Simulation summary

rigid-ion Morse (force field) predicts that tetragonal barium zirconium tin oxide Ba2ZrSnO6 (P4/mmm) has an isotropic shear modulus μ (Hill approximation) of 97.82 GPa, a Young's modulus E in the Hill approximation of 245.3 GPa, a C11 of 293.0 GPa, a C12 of 112.7 GPa, a C13 of 89.95 GPa and a C33 of 324.4 GPa.
MACE-MPA-0 (machine-learned potential) gives cubic calcium manganese selenide CaMn2Se4 (Fd-3m) (remark: not the ground state) an isotropic shear modulus μ (Hill approximation) of 6.21 GPa, a Young's modulus E in the Hill approximation of 18.01 GPa, a C11 of 60.76 GPa, a C12 of 59.11 GPa, a C44 of 16.95 GPa and a highest phonon frequency at q = 0 for the cell used in the calculation of 242.4 1/cm.